First-principles data

HSE06 on r2SCAN geometries predicts that a Zn atom (bonded to 4 O at 1.93 to 2.14 Å) in amorphous In-Zn oxide (In:Zn = 1:5) (defect-free, quenched sample 5) (remark: such values missed their lab check; a learned potential made the glass) has a C_Q(⁶⁷Zn) of 31.3 MHz.
HSE06 on r2SCAN geometries gives a Zn atom (bonded to 4 O at 1.94 to 2.02 Å) (the lower in coupling of 2 such) in amorphous oxide of Ga and Zn in the atomic ratio 1:5 (sample 6, generated by quenching, no defect introduced) (remark: such values missed their lab check; a learned potential made the glass) a C_Q(⁶⁷Zn) of 10.6 MHz.
LAK on r2SCAN geometries predicts that a Zn atom (bonded to 4 O; 3.52 Å from the defect) at an O vacancy (charge +2; the missing O was bonded to 2 Ga and 2 Zn; nearest metals Zn at 2.1 Å, Ga at 2.5 Å, Zn at 2.5 Å, Ga at 3.3 Å and Ga at 3.3 Å) in amorphous indium gallium zinc oxide with an atomic ratio of In:Ga:Zn = 1:3:6 (remark: such values missed their lab check; a learned potential made the glass; includes a lasting rearrangement of the glass) has a C_Q(⁶⁷Zn) of 19.0 MHz.
HSE06 on r2SCAN geometries predicts that a Zn atom (bonded to 4 O; 3.94 Å from the defect) at an O vacancy (charge 0; the missing O was bonded to 1 In and 3 Zn; nearest metals Zn at 1.5 Å, Zn at 1.7 Å, Zn at 1.8 Å, In at 2.8 Å and In at 2.9 Å) in amorphous oxide of In and Zn in the atomic ratio 1:2 (remark: such values missed their lab check; a learned potential made the glass) has a C_Q(⁶⁷Zn) of 23.0 MHz.